At the GGA-PBEsol level, BeCu2SiTeSe3 [Pm] shows an E_form of -0.23 eV atom⁻¹.

According to BEEF-vdW, ordered FeAl1.5Ga0.5 [Fd-3m] has an E_form of -0.21 eV atom⁻¹.

At the PET-OMAD-S (machine-learned potential) level, BaRh3Cd2 [P6/mmm] shows an E_form of -0.06 eV atom⁻¹.

According to r²SCAN+SOC, Ti5Ga [Cmmm] has an E_form of -0.21 eV atom⁻¹.

At the RPA@r²SCAN level, CaAu2Si2 [I4/mmm] shows an E_form of -0.39 eV atom⁻¹.

At the MACE-MPA-0 (machine-learned potential) level, SnZr2Te3Se3 [P3m1] (remark: doubtful: it includes the strain energy of another functional's geometry) shows an E_form of -0.82 eV atom⁻¹.

According to PET-MAD-S 1.6 (machine-learned potential), Ba3W2N6 [I4/mmm] has an E_form of -1.01 eV atom⁻¹.

According to TM, LiCu2TaSeS3 [Imm2] (remark: doubtful: it includes the strain energy of another functional's geometry) has an E_form of -0.73 eV atom⁻¹.

At the PET-OMat-S (machine-learned potential) level, Tm2PdPtBi2 [P-4m2] shows an E_form of -0.94 eV atom⁻¹.

According to rVV10, NbTe4 [P4/mcc] (remark: doubtful: it includes the strain energy of another functional's geometry) has an E_form of -0.23 eV atom⁻¹.

At the r²SCAN level, Fe7Au9 [I4/mmm] (remark: not the ground state) shows an E_form of 0.16 eV atom⁻¹.

According to SevenNet-0 (machine-learned potential), Nb7Mo [P4/mmm] has an E_form of -0.07 eV atom⁻¹.